crystal & symmetry & system & theory & remark & energy of substitution [eV] \\
\hline
monoclinic ordered Mg0.125Zn0.875S0.625Se0.375 & Cm, monoclinic & substitutional Te on the S site (TeS) (site 3 of 5), 1-in-10 replacement & DFT (LDA) & doubtful: it includes the strain energy of another functional's geometry & 1.33 \\
PdAl2 & Fm-3m & In substituting for Al, 1 in 32 & PET-OMat-S (machine-learned potential) & - & 0.67 \\
hexagonal YNi3Ga2 & P6/mmm, hexagonal & substitutional Ca on the Y site (CaY) (6-fold site), 1-in-6 replacement & DFT-PBEsol & - & 0.49 \\
rhombohedral Pt3Ag4 & R3, rhombohedral & substitutional Mg on the Ag site (MgAg) (site 1 of 2), 1-in-16 replacement & r²SCAN+SOC & doubtful: it includes the strain energy of another functional's geometry & -1.50 \\